With PET-OMat-S (machine-learned potential), we obtain for Sc5Sb4Se in No. 87 a heat of formation of -1.07 eV atom⁻¹.
Calculations on NaAlAsO4F in No. 15 with r2SCAN yield a heat of formation of -2.49 eV atom⁻¹.